DFT results

1. SrAu2Cu [R-3m], (10-10) surface, 6.4 Å film: GGA-PBEsol WF 3.79 eV
2. cesium lutetium silver chloride (Cs<sub>2</sub>LuAgCl<sub>6</sub>) [Fm-3m], neutral cesium-on-silver antisite defect, calculated in a cell of 40 atoms: r2SCAN meta-GGA average outward displacement of the defect's nearest neighbors 0.178 Å, maximum atomic displacement in the host lattice 1.064 Å
3. sodalite-type zinc oxide, substitutional nitrogen impurity at the oxygen site, 1 out of 12: GGA-PBEsol total magnetic moment per cell 0.992 Bohr magnetons, largest on-site spin moment 0.280 Bohr magnetons
4. zirconium iridium platinum silicide (Zr<sub>2</sub>IrPtSi<sub>2</sub>) [Pmn2<sub>1</sub>]: GGA-PBEsol average DOS within approximately ±0.4 eV of the Fermi level 0.485 states/eV per atom
5. intermetallic HfTa<sub>4</sub>Ir<sub>5</sub> [P4/mmm], (110)-oriented surface, slab thickness = 4.1 Å: r2SCAN meta-GGA ⟨d<sub>NN</sub>⟩ 2.647 Å, distance between the top and bottom atomic planes of the slab 2.323 Å, minimum distance between any two atoms 2.592 Å
6. rhombohedral bismuth ferrite, substitutional potassium impurity at the bismuth site, 1 out of 8: rev-vdW-DF2 total magnetic moment per cell 1.999 Bohr magnetons, largest on-site spin moment 3.575 Bohr magnetons
7. intermetallic Ag<sub>8</sub>Sn<sub>3</sub> [C2/m], substitutional gallium impurity at the tin site (next to 11 Ag and 1 Sn), 1 out of 9: HSE06 hybrid DFT (remark: doubtful: it includes the strain energy of another functional's geometry) ΔE<sub>sub</sub> -0.05 eV
8. PdTe2 [P-3m1], I substituting for Te, 16.7% I: r2SCAN+SOC average DOS within approximately ±0.4 eV of the Fermi level 0.530 states/eV per atom